Q: What does r²SCAN+rVV10 give for a 3-atom Ti cluster on W(110) (lowest form found, unreacted with the surface) (remark: this method missed its lab check)?
A: The energy gain per atom on clustering of isolated adatoms (positive if clustering is favourable) is 0.11 eV, the reaction energy for cluster(N) → cluster(N−1) + isolated adatom, all adsorbed is 0.30 eV, the energy per atom above the bulk-metal reference is -0.38 eV and the binding energy per atom relative to free atoms (positive = bound) is 5.25 eV.